Simulation summary

VASP (PBEsol with hybrid band edges) predicts that AlP, doped with 10^16.4 cm⁻³ Be, grown at 725 °C with anion share 0 and 10^−1.5 bar of hydrogen, annealed at 375 °C has a base-10 logarithm of the hole concentration per cm³ of 15.29, a log₁₀ of the charge carried by compensating defects in e per cm³ of 16.16 and a chemical potential excess over saturation of -0.118 eV.

DFT (r2SCAN) gives the tetragonal HfPSe(100) surface in P4/nmm (another cut) a work function φ of 4.58 eV.

DFT (r2SCAN) predicts that anti-K2NiF4-type K4OBr2 has a crystal density of 2.51 g cm⁻³ and an E_compound − E_competing phases of -2 meV atom⁻¹.

VASP (PBE, initial state) gives H3CO–Si–Si(NH)–H dimers an O 1s core-level shift of -0.01 eV and a ΔEB(Si 2p) of the right atom of 0.08 eV.

derived from our DFT code (HSE06), and from the study of self-trapping (r2SCAN, with the carrier's self-interaction removed) gives K3ScV2O8 in P-3m1 a computed Eg − STH level depth of 3.15 eV.

VASP (PBEsol, Makov-Payne) predicts that Al24Ga24N48:S has a depth of the transition level between the +1 and −1 charge states of -0.747 eV and a defect photoionization energy of -0.180 eV.

r2SCAN+rVV10 gives RbKPtGe in P3m1 a volume per atom of 33.6 A^3/atom.

DFT (r2SCAN) gives orthorhombic ZnK2S2 in Ibam a magnetization M of 0.00 μB per atom.